DFT results

1. MgLaCuP2 (P3m1): HSE06 E_f -1.06 eV atom⁻¹
2. Hf3TaS2Se6 (P2/m): r2SCAN+D3(BJ) E_f -1.45 eV atom⁻¹
3. CaRhN (P4/mmm): BLYP (remark: doubtful: it includes the strain energy of another functional's geometry) E_f -0.86 eV atom⁻¹
4. TaCu (P4/nmm): PET-MAD-S 1.6 (machine-learned potential) E_f 0.09 eV atom⁻¹
5. Co4PtNi (P6/mmm): PET-OMat-S (machine-learned potential) E_f 0.01 eV atom⁻¹
6. Sc8BiSbTe6 (Immm): SevenNet-l3i5 (machine-learned potential) E_f -1.09 eV atom⁻¹
7. Ba2As5P (Cm): rVV10 (remark: doubtful: it includes the strain energy of another functional's geometry) E_f -0.62 eV atom⁻¹
8. SnMoO4 (I4_1md): HSE06 (remark: not the ground state; doubtful: it includes the strain energy of another functional's geometry) E_f -1.74 eV atom⁻¹
9. La2Cu3Pd3Al (P1): PET-OMat-S (machine-learned potential) E_f -0.52 eV atom⁻¹
10. Ti2NbMoC4 (R-3m): PET-OMAD-S (machine-learned potential) E_f -0.67 eV atom⁻¹
11. BaSr2FeSn2O9 (P-3m1): PBEsol E_f -2.20 eV atom⁻¹
12. Cd2Zn5S5Se2 (R3m): HSE06 (remark: doubtful: it includes the strain energy of another functional's geometry) E_f -0.87 eV atom⁻¹
13. NbTi2Sn2S10 (C2/m), two-dimensional (2D) nanosheet, 1-layer slab: MACE-MPA-0 (machine-learned potential) (remark: doubtful: it includes the strain energy of another functional's geometry) E_f -0.80 eV atom⁻¹
14. TiMoSe4 (Cm), two-dimensional (2D) nanosheet, 1-layer slab: vdW-DF3-opt2 (remark: doubtful: it includes the strain energy of another functional's geometry) E_f -0.71 eV atom⁻¹
15. ScAl3As4S16 (I-4): r2SCAN+D3(BJ)-ATM E_f -0.64 eV atom⁻¹
16. CaPt2AlSi (P4/nmm): optB86b-vdW (remark: doubtful: it includes the strain energy of another functional's geometry) E_f -1.01 eV atom⁻¹